According to B3LYP-D4/C-PCM, the first intermediate in the aqueous cleavage of the Si-N bond of Si(NHSiH3)(NH2)2-NHSiH3 (a cluster model of silicon nitride) by two HF (3 further explicit waters, etchant at 1 mol/L, its parts already together, associative path; at this point: adduct) has an interatomic distance r(Si-N) for the bond to the departing group of 1.747 Å, an internuclear separation R(Si–F) of the new bond of 1.750 Å and a bond angle between the newly attached and departing groups of 90 deg.

At the rev-vdW-DF2 level, SiH3SiH2SiH2 adsorbed on Si-terminated IrSi(011) (axes b < a < c) precovered with 5.1 F per nm² (1.57 nm² cell) shows a q_Bader(ads) of 0.84 e, an adsorption-induced work function change of -0.64 eV and a largest harmonic frequency of the adsorbed species of 2186 cm-1.

According to r²SCAN+rVV10, the band of the Si-O stretch of OH bonded to Si (mixed with the bend of OH bonded to Si; motion of the slab's own bonds; the 2nd highest in wavenumber of 3 such; one mode per cell) at the reacting site after the step O-H* + SiMe3Cl → O-SiMe3* + HCl on a-SiO2 (4.1 OH/nm²) (1.5 nm² cell) (remark: such values missed their lab check in r2SCAN+rVV10; one small patch, and a learned potential made the glass; the product may have lower forms) has an ω_harm of 993 cm-1.

According to binary-encounter-Bethe (BEB) theory on G0W0 levels//ωB97X-D3(BJ), gaseous VBr3 (name: vanadium tribromide) (remark: not checked against measurements) has a total electron impact ionisation cross-section at 10 eV of 0.0110 Å², a total electron impact ionisation cross-section at 12 eV of 0.555 Å², a total electron impact ionisation cross-section at 15 eV of 3.42 Å², a total electron impact ionisation cross-section at 20 eV of 7.48 Å², a total electron impact ionisation cross-section at 30 eV of 12.3 Å² and a total electron impact ionisation cross-section at 50 eV of 15.6 Å².

According to r2SCAN, B transport along the Σ9 (114)[1-10] symmetric tilt GB in bcc Mo (remark: this method missed its lab check) has a segregation energy referenced to the solute's lowest-energy site in bulk Mo (negative values favor segregation) of -3.45 eV.

At the DD-PBE0 on HSE06 geometries level, an oxygen divacancy (Va_O–Va_O) in tetragonal GeO2 (charge +1, spin 1/2, about C2h symmetry, nucleus: O with 3 Ge at 1.86 to 1.87 Å, 1.86 Å from the atom with the most spin, mean of 2 alike) shows an isotropic ¹⁷O hyperfine constant A_iso of -45.8 MHz, an electron–nuclear dipolar coupling constant T for ¹⁷O (A∥ = A_iso + 2T) of -7.29 MHz, a CQ(¹⁷O) of 7.78 MHz and a net spin within the atom's Voronoi cell of 0.045 electrons.

According to RPBE//rev-vdW-DF2, the conversion of surface-bound CH3OH to surface-bound CH3O and one H adatom on Rh(211) with acac preadsorbed at an areal density of 1.7 nm⁻² (1.78 nm² cell, acac: acetylacetonate) (remark: not checked against measurements) has a ΔE of reaction with adsorbates at infinite separation of -0.15 eV.

According to harmonic transition-state theory on rev-vdW-DF2, conversion of surface-bound cyclo[C(CH2CH)CHCHCHCH] to cyclo[C(CH2C)CHCHCHCH] by O adatoms, with OH* as co-product, on Ir(100) (remark: this method missed its lab check on barriers) has a base-10 logarithm of the per-site reverse rate constant in s⁻¹ at 300 °C and unit coverages of 8.5.